DFT results

1. Ir6NiRu in Cmmm, #65: MACE-MPA-0 (machine-learned potential) min. optical phonon freq. at Γ (imag. as negative) 85.64 cm-1
2. HgGeO3 in R-3c, #167: MACE-MPA-0 (machine-learned potential) min. optical phonon freq. at Γ (imag. as negative) 59.79 cm-1
3. Ba2BiTaO6 in Pmm2, #25: PBEsol min. optical phonon freq. at Γ (imag. as negative) 33.20 cm-1, mean high-frequency relative permittivity 4.839, directionally averaged long-wavelength refractive index 2.200
4. W4IrRhAl6 in P-3m1, #164: PET-OMAD-S (machine-learned potential) min. optical phonon freq. at Γ (imag. as negative) 82.75 cm-1
5. Ta3Nb2Ni in Cmmm, #65: MACE-MPA-0 (machine-learned potential) min. optical phonon freq. at Γ (imag. as negative) 60.64 cm-1
6. HfZrS3Se in Pm, #6: rev-vdW-DF2 min. optical phonon freq. at Γ (imag. as negative) 64.43 cm-1
7. AgAu3Al4O8 in R-3m, #166: BLYP+D3(BJ) min. optical phonon freq. at Γ (imag. as negative) 84.65 cm-1
8. NiGaGe2O6 in R3, #146: CHGNet 0.3.0 (machine-learned potential) min. optical phonon freq. at Γ (imag. as negative) 128.9 cm-1
9. Ag2MgSiS2Se2 in C2, #5: PET-MAD-S 1.6 (machine-learned potential) min. optical phonon freq. at Γ (imag. as negative) 41.27 cm-1
10. CaAsF in Cmcm: SevenNet-l3i5 (machine-learned potential) (remark: doubtful: it relaxed to a cell whose proportions differ from the given one's by over 8%) min. optical phonon freq. at Γ (imag. as negative) 60.85 cm-1
11. NaBiW2S8 in C2/m: PET-MAD-S 1.6 (machine-learned potential) min. optical phonon freq. at Γ (imag. as negative) -29.46 cm-1
12. C10H2I2O2S2 in C2/c, #15: rVV10 min. optical phonon freq. at Γ (imag. as negative) 22.40 cm-1